Computed values

Task: estimate the RPBE//rev-vdW-DF2 result for an adlayer of atomic Si on Si/Ti-terminated C54-TiSi2(131) (axes a < b < c) (supercell area of 1.11 nm²) (remark: not checked against measurements).
Answer: mean formation energy per adsorbate (0.9 per nm², against SiH4(g) and H2(g)) -0.61 eV, mean formation energy per adsorbate (2.7 per nm², against SiH4(g) and H2(g)) -0.54 eV, mean formation energy per adsorbate (8.1 per nm², against SiH4(g) and H2(g)) -0.14 eV, mean formation energy per adsorbate (10.9 per nm², against SiH4(g) and H2(g)) -0.12 eV, mean formation energy per adsorbate (13.6 per nm², against SiH4(g) and H2(g)) -0.10 eV and mean formation energy per adsorbate (16.3 per nm², against SiH4(g) and H2(g)) 0.02 eV

Task: estimate the r2SCAN+rVV10//rev-vdW-DF2 result for an adlayer of Cp on Al/Ni-terminated NiAl(110) (supercell area of 0.94 nm²) (remark: not checked against measurements).
Answer: mean formation energy per adsorbate (1.1 per nm², against CH4(g) and H2(g)) 5.90 eV, mean formation energy per adsorbate (2.1 per nm², against CH4(g) and H2(g)) 5.98 eV, mean formation energy per adsorbate (3.2 per nm², against CH4(g) and H2(g)) 6.28 eV, mean formation energy per adsorbate (4.3 per nm², against CH4(g) and H2(g)) 6.39 eV and mean formation energy per adsorbate (5.3 per nm², against CH4(g) and H2(g)) 7.07 eV